Simulation summary

| Compound | System | Functional | Remark | Result |
|---|---|---|---|---|
| single gas-phase pair of neutral Al and Xe atoms | lowest electronic state found, relative to the separate atoms | scalar-relativistic r²SCAN | not checked against measurements | interaction energy (0.6 Å apart) 789.6 eV; interaction energy (0.7 Å apart) 486.5 eV; interaction energy (0.8 Å apart) 303.8 eV; interaction energy (0.9 Å apart) 197.3 eV; interaction energy (1 Å apart) 133.9 eV; interaction energy (1.1 Å apart) 94.30 eV |
| single gas-phase pair of neutral Li and Sr atoms | lowest electronic state found, relative to the separate atoms | scalar-relativistic Hartree-Fock | not checked against measurements | interaction energy (0.1 Å apart) 7943.7 eV; interaction energy (0.125 Å apart) 5507.3 eV; interaction energy (0.15 Å apart) 3987.8 eV; interaction energy (0.2 Å apart) 2301.7 eV; interaction energy (0.25 Å apart) 1474.6 eV; interaction energy (0.3 Å apart) 1021.1 eV |
| single gas-phase pair of neutral Rb and Te atoms | lowest electronic state found, relative to the separate atoms | scalar-relativistic MP2 | not checked against measurements | interaction energy (1.5 Å apart) 38.72 eV; interaction energy (1.6 Å apart) 27.04 eV; interaction energy (1.8 Å apart) 13.37 eV; interaction energy (2 Å apart) 6.227 eV; interaction energy (2.2 Å apart) 2.269 eV; interaction energy (2.4 Å apart) 0.090 eV |
| an isolated pair of neutral Cs and Ir atoms | lowest electronic state found, relative to the separate atoms | scalar-relativistic PBE0 | not checked against measurements; lacks spin-orbit coupling, which matters here | interaction energy (2 Å apart) 0.719 eV; interaction energy (2.2 Å apart) -0.917 eV; interaction energy (2.4 Å apart) -1.661 eV |
| an isolated pair of neutral Zn and Pt atoms | lowest electronic state found, relative to the separate atoms | scalar-relativistic MP2 | not checked against measurements | interaction energy (0.9 Å apart) 283.2 eV |
| single gas-phase pair of neutral Pb and Bi atoms | lowest electronic state found, relative to the separate atoms | scalar-relativistic Hartree-Fock | not checked against measurements; lacks spin-orbit coupling, which matters here | interaction energy (1.2 Å apart) 193.3 eV; interaction energy (1.3 Å apart) 126.5 eV; interaction energy (1.4 Å apart) 83.62 eV; interaction energy (1.5 Å apart) 55.71 eV; interaction energy (1.6 Å apart) 37.30 eV; interaction energy (1.8 Å apart) 16.73 eV |
| single gas-phase pair of neutral Zn and Cd atoms | lowest electronic state found, relative to the separate atoms | scalar-relativistic Hartree-Fock | not checked against measurements; the basis may hold a barely bound electron too tightly | interaction energy (0.3 Å apart) 8976.4 eV |
| an isolated pair of neutral S and Xe atoms | lowest electronic state found, relative to the separate atoms | scalar-relativistic CCSD(T) | not checked against measurements | interaction energy (0.9 Å apart) 242.6 eV; interaction energy (1 Å apart) 166.3 eV; interaction energy (1.1 Å apart) 115.0 eV; interaction energy (1.2 Å apart) 78.95 eV; interaction energy (1.3 Å apart) 53.40 eV; interaction energy (1.4 Å apart) 35.59 eV |
| single gas-phase pair of neutral Cu and Cd atoms | lowest electronic state found, relative to the separate atoms | scalar-relativistic r²SCAN | not checked against measurements | interaction energy (0.7 Å apart) 631.1 eV; interaction energy (0.8 Å apart) 383.7 eV; interaction energy (0.9 Å apart) 241.4 eV; interaction energy (1 Å apart) 154.2 eV; interaction energy (1.1 Å apart) 98.97 eV; interaction energy (1.2 Å apart) 63.03 eV |
| single gas-phase pair of neutral As and Y atoms | lowest electronic state found, relative to the separate atoms | scalar-relativistic PBE0 | not checked against measurements | interaction energy (2.2 Å apart) -2.347 eV |
| single gas-phase pair of neutral In and Pb atoms | lowest electronic state found, relative to the separate atoms | scalar-relativistic MP2 | not checked against measurements | interaction energy (0.9 Å apart) 546.6 eV; interaction energy (1 Å apart) 349.2 eV; interaction energy (1.1 Å apart) 225.0 eV |
| single gas-phase pair of neutral Te and Pt atoms | lowest electronic state found, relative to the separate atoms | scalar-relativistic Hartree-Fock | not checked against measurements; lacks spin-orbit coupling, which matters here | interaction energy (1.2 Å apart) 139.8 eV; interaction energy (1.3 Å apart) 90.29 eV; interaction energy (1.4 Å apart) 57.38 eV; interaction energy (1.5 Å apart) 36.10 eV; interaction energy (1.6 Å apart) 22.29 eV; interaction energy (1.8 Å apart) 7.530 eV |
| an isolated pair of neutral Kr and Pb atoms | lowest electronic state found, relative to the separate atoms | scalar-relativistic CCSD(T) | not checked against measurements; lacks spin-orbit coupling, which matters here | interaction energy (3 Å apart) 0.053 eV; interaction energy (3.25 Å apart) -0.038 eV |
| single gas-phase pair of neutral Ar and Br atoms | lowest electronic state found, relative to the separate atoms | scalar-relativistic Hartree-Fock | not checked against measurements | interaction energy (0.5 Å apart) 1219.8 eV; interaction energy (0.6 Å apart) 686.0 eV; interaction energy (0.7 Å apart) 424.6 eV; interaction energy (0.8 Å apart) 280.4 eV; interaction energy (0.9 Å apart) 189.8 eV; interaction energy (1 Å apart) 128.6 eV |
| single gas-phase pair of neutral Sr and Ta atoms | lowest electronic state found, relative to the separate atoms | scalar-relativistic LDA | not checked against measurements; lacks spin-orbit coupling, which matters here | interaction energy (1.8 Å apart) 5.774 eV; interaction energy (2 Å apart) 1.668 eV; interaction energy (2.2 Å apart) -0.052 eV; interaction energy (2.4 Å apart) -0.888 eV; interaction energy (2.6 Å apart) -1.217 eV |
| an isolated pair of neutral Zr and Ba atoms | lowest electronic state found, relative to the separate atoms | scalar-relativistic CCSD(T) | not checked against measurements | interaction energy (0.8 Å apart) 643.7 eV; interaction energy (0.9 Å apart) 416.8 eV; interaction energy (1 Å apart) 278.9 eV; interaction energy (1.1 Å apart) 189.6 eV; interaction energy (1.2 Å apart) 129.4 eV; interaction energy (1.3 Å apart) 89.20 eV |
| single gas-phase pair of neutral Lu and W atoms | lowest electronic state found, relative to the separate atoms | scalar-relativistic ωB97M-V | not checked against measurements | interaction energy (0.9 Å apart) 434.1 eV; interaction energy (1 Å apart) 256.3 eV |
| single gas-phase pair of neutral Fe and Hg atoms | lowest electronic state found, relative to the separate atoms | scalar-relativistic Hartree-Fock | not checked against measurements | interaction energy (0.8 Å apart) 451.7 eV; interaction energy (0.9 Å apart) 277.8 eV; interaction energy (1 Å apart) 178.1 eV; interaction energy (1.1 Å apart) 117.9 eV; interaction energy (1.2 Å apart) 79.86 eV; interaction energy (1.3 Å apart) 55.06 eV |
| single gas-phase pair of neutral Si and Ni atoms | lowest electronic state found, relative to the separate atoms | scalar-relativistic ωB97M-V | not checked against measurements | interaction energy (0.2 Å apart) 7484.6 eV; interaction energy (0.25 Å apart) 4747.1 eV; interaction energy (0.3 Å apart) 3096.9 eV; interaction energy (0.35 Å apart) 2097.7 eV; interaction energy (0.4 Å apart) 1462.4 eV; interaction energy (0.45 Å apart) 1046.8 eV |
| single gas-phase pair of neutral Si and K atoms | lowest electronic state found, relative to the separate atoms | scalar-relativistic LDA | not checked against measurements | interaction energy (0.15 Å apart) 9523.8 eV; interaction energy (0.2 Å apart) 5472.6 eV; interaction energy (0.25 Å apart) 3442.8 eV; interaction energy (0.3 Å apart) 2345.1 eV; interaction energy (0.35 Å apart) 1695.8 eV; interaction energy (0.4 Å apart) 1212.2 eV |
| single gas-phase pair of neutral B and Zr atoms | lowest electronic state found, relative to the separate atoms | scalar-relativistic LDA | not checked against measurements | interaction energy (0.125 Å apart) 9348.1 eV; interaction energy (0.15 Å apart) 6746.4 eV; interaction energy (0.2 Å apart) 3923.6 eV; interaction energy (0.25 Å apart) 2543.1 eV; interaction energy (0.3 Å apart) 1730.0 eV; interaction energy (0.35 Å apart) 1195.6 eV |
| an isolated pair of neutral Ne and Al atoms | lowest electronic state found, relative to the separate atoms | scalar-relativistic r²SCAN | not checked against measurements | interaction energy (0.9 Å apart) 51.97 eV; interaction energy (1 Å apart) 30.94 eV; interaction energy (1.1 Å apart) 18.76 eV; interaction energy (1.2 Å apart) 11.64 eV; interaction energy (1.3 Å apart) 7.436 eV; interaction energy (1.4 Å apart) 4.906 eV |
| single gas-phase pair of neutral Sb and Xe atoms | lowest electronic state found, relative to the separate atoms | scalar-relativistic Hartree-Fock | not checked against measurements | interaction energy (0.35 Å apart) 9916.3 eV; interaction energy (0.4 Å apart) 6968.5 eV; interaction energy (0.45 Å apart) 5031.2 eV; interaction energy (0.5 Å apart) 3725.4 eV; interaction energy (0.6 Å apart) 2102.6 eV; interaction energy (0.7 Å apart) 1259.0 eV |
| an isolated pair of neutral Ba and Ir atoms | lowest electronic state found, relative to the separate atoms | scalar-relativistic PBE0 | not checked against measurements | interaction energy (0.4 Å apart) 8973.8 eV; interaction energy (0.45 Å apart) 6255.7 eV; interaction energy (0.5 Å apart) 4514.7 eV; interaction energy (0.6 Å apart) 2501.1 eV; interaction energy (0.7 Å apart) 1437.8 eV; interaction energy (0.8 Å apart) 859.9 eV |
| an isolated pair of neutral F and In atoms | lowest electronic state found, relative to the separate atoms | scalar-relativistic CCSD(T) | not checked against measurements | interaction energy (1.1 Å apart) 42.87 eV; interaction energy (1.2 Å apart) 23.91 eV; interaction energy (1.3 Å apart) 11.87 eV; interaction energy (1.4 Å apart) 4.410 eV; interaction energy (1.5 Å apart) -0.125 eV; interaction energy (1.6 Å apart) -2.811 eV |
| Zn–Zn pair (neutral atoms, isolated) | lowest electronic state found, relative to the separate atoms | scalar-relativistic r²SCAN | not checked against measurements | interaction energy (0.25 Å apart) 9305.8 eV; interaction energy (0.3 Å apart) 6078.7 eV; interaction energy (0.35 Å apart) 4108.5 eV; interaction energy (0.4 Å apart) 2764.1 eV; interaction energy (0.45 Å apart) 1921.1 eV; interaction energy (0.5 Å apart) 1381.6 eV |
| single gas-phase pair of neutral B and Co atoms | lowest electronic state found, relative to the separate atoms | scalar-relativistic CCSD(T) | not checked against measurements | interaction energy (0.8 Å apart) 46.79 eV; interaction energy (0.9 Å apart) 25.43 eV; interaction energy (1 Å apart) 13.57 eV; interaction energy (1.1 Å apart) 6.739 eV; interaction energy (1.2 Å apart) 2.703 eV; interaction energy (1.3 Å apart) 0.332 eV |
| single gas-phase pair of neutral Rb and Hf atoms | lowest electronic state found, relative to the separate atoms | scalar-relativistic LDA | not checked against measurements | interaction energy (0.35 Å apart) 9047.1 eV; interaction energy (0.4 Å apart) 6180.0 eV; interaction energy (0.45 Å apart) 4357.6 eV; interaction energy (0.5 Å apart) 3123.8 eV; interaction energy (0.6 Å apart) 1632.8 eV; interaction energy (0.7 Å apart) 916.1 eV |
| single gas-phase pair of neutral Be and Sn atoms | lowest electronic state found, relative to the separate atoms | scalar-relativistic r²SCAN | not checked against measurements | interaction energy (0.125 Å apart) 9143.1 eV; interaction energy (0.15 Å apart) 6664.5 eV; interaction energy (0.2 Å apart) 3958.4 eV; interaction energy (0.25 Å apart) 2515.4 eV; interaction energy (0.3 Å apart) 1660.2 eV; interaction energy (0.35 Å apart) 1138.7 eV |
| single gas-phase pair of neutral S and Kr atoms | lowest electronic state found, relative to the separate atoms | scalar-relativistic PBE0 | not checked against measurements | interaction energy (3 Å apart) 0.096 eV; interaction energy (3.25 Å apart) 0.028 eV |
| single gas-phase pair of neutral Na and Rh atoms | lowest electronic state found, relative to the separate atoms | scalar-relativistic PBE0 | not checked against measurements | interaction energy (0.5 Å apart) 967.4 eV; interaction energy (0.6 Å apart) 538.1 eV; interaction energy (0.7 Å apart) 319.7 eV; interaction energy (0.8 Å apart) 199.6 eV; interaction energy (0.9 Å apart) 127.2 eV; interaction energy (1 Å apart) 80.99 eV |
| single gas-phase pair of neutral Na and Y atoms | lowest electronic state found, relative to the separate atoms | scalar-relativistic LDA | not checked against measurements | interaction energy (3 Å apart) -0.535 eV |